Ge$_2$Al$_2$Se$_5$ in No. 164 | rVV10 (remark: doubtful) | density of states within about 0.2 eV of the Fermi level: 0.029 states/eV per atom
rock-salt zirconium nitride, (0 0 1) surface, 13.8 Å thick | LDA | density of states within about 0.2 eV of the Fermi level: 0.281 states/eV per atom